Computed values

## CdMg₂O₃ in P3̄m1, Mg self-interstitial (Mgᵢ)
r²SCAN with HSE06 band edges results
remark: further charges may be stable
(2+/1+) double donor level above the valence band: 2.80 eV
(2+/1+) double donor level below the conduction band: 0.85 eV
(1+/0) donor level above the valence band: 3.22 eV
(1+/0) donor level below the conduction band: 0.43 eV

## Cl₉Cs₅Nb₂S₄ in Immm, Nb vacancy (VNb)
DD-RSH-CAM results
remark: further charges may be stable
(0/1-) acceptor level above the valence band: 1.20 eV
(0/1-) acceptor level below the conduction band: 2.96 eV
(1-/2-) double acceptor level above the valence band: 2.06 eV
(1-/2-) double acceptor level below the conduction band: 2.10 eV
(2-/3-) triple acceptor level above the valence band: 2.71 eV
(2-/3-) triple acceptor level below the conduction band: 1.45 eV